First-principles data

crystal	symmetry	case	method	remark	theoretical direct band gap [eV]	experiment
diamond cubic silicon	Fd-3m, cubic	pressure: 3 GPa	HSE	-	3.358	Si (Fd-3m) at ambient pressure: smallest direct gap 3.4 eV (298 K, at Γ)
trigonal Ga3In2AlAs6	P31m, trigonal	applied [11-20]–[0001] shear of +3%	HSE	doubtful: the step to a band edge, which was taken from another method's bands, may not hold here	0.875	-
trigonal AlGaIn2N4	P3m1, trigonal	-0.8% biaxial strain parallel to (0001)	HSE06@PBE	-	1.492	-
cubic hafnium silicate	F-43m, cubic	-	GGA-PBE	-	4.784	-
monoclinic Mn2CaO4	C2/c, monoclinic	-	GGA-PBE	-	1.564	-
rhombohedral Al2AsSb	R3m, rhombohedral	in the Ga2AsSb lattice	GGA-PBE	-	0.436	-
monoclinic CdPbCl4	P2/m, monoclinic	-	rev-vdW-DF2	-	3.531	-
HfSnS4	P-3m1	-	HSE	-	2.468	-
tetragonal AlGaIn2As4	P-42m, tetragonal	in the In2GaAlSb4 lattice	B3LYP	doubtful: the run may have ended in a false, metastable or unconverged electronic or spin state	0.637	-
tetragonal GaAlAg2Se4	I-4, tetragonal	-	HSE06@PBE	-	1.779	-
wurtzite zinc oxide	P63mc, hexagonal	+1.6% [1-100] uniaxial strain, lateral dimensions fixed	GGA-PBE	-	0.710	unstrained ZnO (wurtzite, P63mc): band gap 3.4 eV (300 K)
orthorhombic NbTaO5	Pmm2, orthorhombic	-	HSE06@PBE	-	4.157	-